DFT results

## baddeleyite-type hafnia, niobium–zirconium defect pair (Nb_Hf–Zr_Hf), charge -1, spin 1, about C1 symmetry, nucleus: Hf with 7 O at 2.06 to 2.25 Å, 3.39 Å from the atom with the most spin
PBEsol on HSE06 geometries results
atomic spin population (Voronoi partitioning): 0.014 electrons

## cubic yttria, oxygen–oxygen defect pair (O_i–O_i), charge +1, spin 1/2, about C1 symmetry, nucleus: Y with 6 O at 2.16 to 2.32 Å, 2.3 Å from the atom with the most spin
r2SCAN on HSE06 geometries results
atomic spin population (Voronoi partitioning): -0.004 electrons

## β-silicon nitride [P63/m], aluminum–hafnium defect pair (Al_Si–Hf_Si), charge 0, spin 1/2, about Cs symmetry, nucleus: Si with 4 N at 1.73 to 1.75 Å, 3.26 Å from the atom with the most spin, mean of 2 alike
DFT-HSE06 results
atomic spin population (Voronoi partitioning): -0.001 electrons
Np↑ − Np↓ in the atom's PAW sphere: -0.001 electrons
atomic d spin population ρd (PAW sphere): 0.001 electrons

## aluminum nitride, lithium–sulfur defect pair (Li_Al–S_N), charge +2, spin 3/2, about C3v symmetry, nucleus: Al with 4 N at 1.87 to 1.89 Å, 1.89 Å from the atom with the most spin, mean of 6 alike
DFT-HSE06 results
remark: the ground state is unsure
atomic spin population (Voronoi partitioning): -0.003 electrons
s contribution to the site's PAW-sphere spin magnetisation: -0.003 electrons
Np↑ − Np↓ in the atom's PAW sphere: -0.005 electrons
atomic d spin population ρd (PAW sphere): 0.003 electrons

## wurtzite GaN [P63mc], Mn on Ga's site next to a vacancy of N, charge +3, spin 2, about Cs symmetry, nucleus: Mn with 3 N at 1.88 to 1.91 Å, part of the defect and with the most spin
DD-PBE0 on HSE06 geometries results
atomic spin population (Voronoi partitioning): 3.835 electrons

## diamond cubic Si [Fd-3m], In on Si's site next to Te on Si's site, charge 0, spin 1/2, about C3v symmetry, nucleus: Te with 3 Si at 2.60 to 2.61 Å and 1 In at 2.85 Å, part of the defect, 2.6 Å from the atom with the most spin
DD-PBE0 on HSE06 geometries results
remark: the cell is far too small for this state
atomic spin population (Voronoi partitioning): 0.026 electrons

## 4H-SiC [P63mc], Ga on Si's site next to Sc on Si's site, 4H polytype, charge -1, spin 1/2, on the hexagonal site of Si and the quasi-cubic site of Si, about Cs symmetry, nucleus: Sc with 4 C at 2.10 to 2.17 Å, part of the defect, 2.12 Å from the atom with the most spin
DD-PBE0 on HSE06 geometries results
atomic spin population (Voronoi partitioning): 0.102 electrons

## m-zirconium dioxide, substitutional rhodium on the zirconium site, charge +1, spin 1, about C1 symmetry, nucleus: Zr with 7 O at 2.03 to 2.32 Å, 3.45 Å from the atom with the most spin
PBEsol on HSE06 geometries results
atomic spin population (Voronoi partitioning): 0.002 electrons

## bixbyite indium(III) oxide, substitutional vanadium on the indium site, charge 0, spin 1, on the In site with 6 O at a mean 2.19 Å, about C2 symmetry, nucleus: In with 6 O at 2.14 to 2.23 Å, 3.33 Å from the atom with the most spin, mean of 2 alike
DFT-HSE06 results
atomic spin population (Voronoi partitioning): 0.005 electrons
s contribution to the site's PAW-sphere spin magnetisation: 0.004 electrons
Np↑ − Np↓ in the atom's PAW sphere: 0.002 electrons

## HfZrO4 [Pc], W on Hf's site next to Y on Hf's site, polar orthorhombic phase, Hf and Zr in alternate (001) planes, charge 0, spin 1/2, about C1 symmetry, nucleus: Zr with 7 O at 2.03 to 2.27 Å, 3.49 Å from the atom with the most spin
DD-PBE0 on HSE06 geometries results
atomic spin population (Voronoi partitioning): 0.003 electrons

## zinc-blende GaP [F-43m], Tc on Ga's site, charge -1, spin 1/2, about C3v symmetry, nucleus: P with 4 Ga at 2.35 to 2.37 Å, 6.02 Å from the atom with the most spin, mean of 3 alike
r2SCAN on HSE06 geometries results
atomic spin population (Voronoi partitioning): 0.022 electrons

## germanium, vacancy–hydrogen defect pair (V_Ge–H_i), at the measured lattice, charge 0, spin 1/2, about Cs symmetry, nucleus: Ge with 3 Ge at 2.46 to 2.48 Å and 1 H at 2.75 Å, with the most spin
PBEsol on HSE06 geometries results
remark: probably depends on the cell's size; sensitive to the k-mesh
atomic spin population (Voronoi partitioning): 0.195 electrons